Computed values

Within PET-OMat-S (machine-learned potential), HfTi₂Ni₄Sb₄ (space group Ama2, No. 40) is found to have a volume of 19.1 Å³/atom.

ZrNi4S4 (space group I-42m) was studied in SevenNet-l3i5 (machine-learned potential), where its volume equals 16.6 Å³/atom.